{"formula": "ZnAlON", "sg": "Pca2_1", "case": "300 K", "xc": "DFT-r2SCAN", "intragrain lattice thermal conductivity along a for a grain size of 100 nm [W/(m K)]": 12, "κL along b in a single 100 nm grain [W/(m K)]": 4.6, "lattice thermal conductivity along the c axis within a single 100 nm grain [W/(m K)]": 16}
{"formula": "Sc2CoAl4Si2", "sg": "I4/mmm", "xc": "DFT-r2SCAN", "Drude plasma energy [eV]": 3.0, "root mean square electron velocity on the Fermi surface [×10⁶ m/s]": 0.51, "DOS at EF summed over both spin channels [per eV per atom]": 0.22, "λ": 0.16, "electron-phonon coupling parameter for transport": 0.18, "phonon energy at which the cumulative transport electron-phonon coupling reaches half its total [meV]": 26}
{"formula": "NaGe3P3", "sg": "Pmc2_1", "xc": "HSE06 + SOC", "intrinsic Seebeck coefficient at 900 K [uV/K]": -433}
{"formula": "TlInS2", "sg": "R-3m", "case": "electrons", "xc": "HSE06 + SOC", "thermoelectric power at 300 K and a carrier density of 1e+18 cm⁻³ [uV/K]": -500, "thermoelectric power at 300 K and a carrier density of 1e+19 cm⁻³ [uV/K]": -304, "thermoelectric power at 300 K and a carrier density of 1e+20 cm⁻³ [uV/K]": -129, "thermoelectric power at 300 K and a carrier density of 1e+21 cm⁻³ [uV/K]": -31}
{"formula": "pyroxene-type BiGaO3", "xc": "DFT-r2SCAN", "hole polaron coupling constant α": 4.2, "Fröhlich α for electrons": 2.1}
{"formula": "ZnIn3AsSe4", "sg": "P1", "xc": "r2SCAN+rVV10 and r2SCAN", "maximum longitudinal piezoelectric modulus e [C/m2]": 0.23, "piezoelectric coefficient d33 maximized over crystal orientation [pC/N]": 3.9, "maximum shear piezoelectric coefficient d [pC/N]": 6.3, "magnitude of dh [pC/N]": 1.4, "effective g33 along the optimum direction [mV m/N]": 40.2, "largest electromechanical coupling k_t² [%]": 0.7}
{"formula": "NiSeO4", "sg": "Cmcm", "case": "600 K", "xc": "r2SCAN+U", "intragrain lattice thermal conductivity along a for a grain size of 100 nm [W/(m K)]": 5.0, "κL along b in a single 100 nm grain [W/(m K)]": 3.6, "lattice thermal conductivity along the c axis within a single 100 nm grain [W/(m K)]": 3.7}
{"formula": "Hg5Te4Se", "sg": "R3m", "xc": "HSE06 + SOC", "ni at 300 K [cm^-3]": 2e+18, "ni at 600 K [cm^-3]": 6.9e+18, "ni at 900 K [cm^-3]": 1.5e+19}